layered hexagonal (held flat) AlN with Mg on 16.7% of the cation sites and Si on 16.7% of the cation sites, clamped to the wurtzite phase's (0001) plane at +3% biaxial strain, one quasi-random Al32Mg8Si8N48 cell
functional: HSE06 on r2SCAN+rVV10 geometries
remark: not checked against measurements
relative energy with respect to the wurtzite film: 236.7 meV per formula unit